First-principles data

Compound & Space group & Theory & Result \\
\hline
monoclinic F21 Rb5 Zr4 & No. 4 & DFT (r2SCAN) & Bader partial charge averaged over Rb sites 0.93 e; Bader partial charge averaged over Zr sites 2.87 e; Bader partial charge averaged over F sites -0.77 e \\
tetragonal Li4 Nb1 O4 & No. 87 & DFT (r2SCAN) & unscreened intraband plasma energy 3.18 eV; minimum unscreened ħω_p over polarizations 0.08 eV; energy of the lowest-lying plasmon 3.40 eV; onset of interband transitions 8.40 eV; transparency window width above the plasmon energy 5.00 eV; solar-weighted absorptance of an optically thick sample 61 % \\
monoclinic Eu2 K3 O6 Sr1 & No. 12 & DFT (r2SCAN) & d$_{NN}$(Eu–O) 2.30 angstrom; d$_{NN}$(Sr–O) 2.51 angstrom; d$_{NN}$(K–O) 2.69 angstrom \\
monoclinic Cu2 Mg1 S1 Se3 Si1 & No. 8 & DFT (r2SCAN) & hole effective mass along a 0.91 m_0; hole eff. mass (b direction) 1.0 m_0; m$_{h}$* (⊥ ab plane) 1.1 m_0 \\
Zn3CoO4 & Pmn21 & r2SCAN+U & E$_{form}$ -1.59 eV/atom \\
trigonal Ge1 Sb6 Ti10 & No. 162 & DFT (r2SCAN) & V$_{zz}$ at the Ge nucleus -3.57 ×10²¹ V/m²; η of the EFG at Ge 0.00; magnitude of the Ge quadrupole coupling constant 16.9 MHz; highest nuclear quadrupole resonance frequency of germanium 2.82 MHz; V$_{zz}$ at the Sb nucleus 10.0 ×10²¹ V/m²; η of the EFG at Sb 0.83 \\
trigonal Al1 Pd4 Sn1 Y2 & No. 164 & DFT (r2SCAN) & average Bader volume per Y atom 15.1 Å³; average Bader volume per Pd atom 23.1 Å³; average Bader volume per Al atom 11.8 Å³; average Bader volume per Sn atom 21.5 Å³ \\
Cs2CoNpO6 & I4/mmm & r2SCAN+U & effective hole mass parallel to the ab plane 1.4 m_0 \\